Simulation summary

Compound & Space group & Case & Theory & Remark & Density of states within about 0.4 eV of the Fermi energy [states/eV per atom] \\
\hline
NbS$_{8}$W$_{3}$ & No. 25 & bromine substituting for sulfur (site 3 of 4), 1 in 16 & LDA & doubtful & 0.142 \\